Computed values

* α-cristobalite SiO2(101) surface with 4.9 single silanol groups per nm², band of the O-H stretch of weakly hydrogen-bonded OH bonded to Mo and Si (one mode per cell) at the reacting site after the step O-MoOCl3* + H → O-MoOCl2* + HCl (earlier: MoOCl4 binds at O-H and loses Cl as HCl), cell area 1.6 nm²: PBEsol (remark: not checked against measurements; the product may have lower forms) absolute IR intensity A per cell (E-field perpendicular to the surface) 1.8 km/mol